First-principles data

## pair of neutral B and Cl atoms in vacuum, lowest-energy state found, ratio of the interatomic potential to the unscreened nuclear repulsion
scalar-relativistic r2SCAN results
remark: not checked against measurements
screening function of the repulsive pair potential at 1.3 Å: -0.00107
screening function of the repulsive pair potential at 1.4 Å: -0.00379

## pair of neutral Fe and Rh atoms in vacuum, lowest-energy state found, ratio of the interatomic potential to the unscreened nuclear repulsion
scalar-relativistic r2SCAN results
remark: not checked against measurements
screening function of the repulsive pair potential at 0.6 Å: 0.0358
screening function of the repulsive pair potential at 0.7 Å: 0.0225
screening function of the repulsive pair potential at 0.8 Å: 0.0145
screening function of the repulsive pair potential at 0.9 Å: 0.00957
screening function of the repulsive pair potential at 1 Å: 0.00633
screening function of the repulsive pair potential at 1.1 Å: 0.00412

## an isolated pair of neutral Mn and Te atoms, lowest electronic state found, the interaction energy over the bare nuclei's repulsion
scalar-relativistic r2SCAN results
remark: not checked against measurements
screening function of the repulsive pair potential at 1.3 Å: 0.00320
screening function of the repulsive pair potential at 1.4 Å: 0.00224
screening function of the repulsive pair potential at 1.5 Å: 0.00153
screening function of the repulsive pair potential at 1.6 Å: 0.000974
screening function of the repulsive pair potential at 1.8 Å: 0.000267
screening function of the repulsive pair potential at 2 Å: -0.000106

## pair of neutral Ar and Sc atoms in vacuum, lowest-energy state found, ratio of the interatomic potential to the unscreened nuclear repulsion
scalar-relativistic r2SCAN results
remark: not checked against measurements
screening function of the repulsive pair potential at 1.1 Å: 0.0124
screening function of the repulsive pair potential at 1.2 Å: 0.00949
screening function of the repulsive pair potential at 1.3 Å: 0.00722
screening function of the repulsive pair potential at 1.4 Å: 0.00546
screening function of the repulsive pair potential at 1.5 Å: 0.00408
screening function of the repulsive pair potential at 1.6 Å: 0.00301

## an isolated pair of neutral Mg and Cd atoms, lowest electronic state found, the interaction energy over the bare nuclei's repulsion
scalar-relativistic r2SCAN results
remark: not checked against measurements
screening function of the repulsive pair potential at 0.5 Å: 0.0668
screening function of the repulsive pair potential at 0.6 Å: 0.0457
screening function of the repulsive pair potential at 0.7 Å: 0.0326
screening function of the repulsive pair potential at 0.8 Å: 0.0240
screening function of the repulsive pair potential at 0.9 Å: 0.0174
screening function of the repulsive pair potential at 1 Å: 0.0124

## an isolated pair of neutral O and Si atoms, lowest electronic state found, the interaction energy over the bare nuclei's repulsion
scalar-relativistic r2SCAN results
remark: not checked against measurements
screening function of the repulsive pair potential at 0.35 Å: 0.171
screening function of the repulsive pair potential at 0.4 Å: 0.137
screening function of the repulsive pair potential at 0.45 Å: 0.112
screening function of the repulsive pair potential at 0.5 Å: 0.0924
screening function of the repulsive pair potential at 0.6 Å: 0.0660
screening function of the repulsive pair potential at 0.7 Å: 0.0493

## an isolated pair of neutral Nb and Ag atoms, lowest electronic state found, the interaction energy over the bare nuclei's repulsion
scalar-relativistic r2SCAN results
remark: not checked against measurements
screening function of the repulsive pair potential at 0.3 Å: 0.122
screening function of the repulsive pair potential at 0.35 Å: 0.0980
screening function of the repulsive pair potential at 0.4 Å: 0.0776
screening function of the repulsive pair potential at 0.45 Å: 0.0617
screening function of the repulsive pair potential at 0.5 Å: 0.0502
screening function of the repulsive pair potential at 0.6 Å: 0.0345

## pair of neutral N and Re atoms in vacuum, lowest-energy state found, ratio of the interatomic potential to the unscreened nuclear repulsion
scalar-relativistic r2SCAN results
remark: not checked against measurements
screening function of the repulsive pair potential at 0.5 Å: 0.0517
screening function of the repulsive pair potential at 0.6 Å: 0.0341
screening function of the repulsive pair potential at 0.7 Å: 0.0222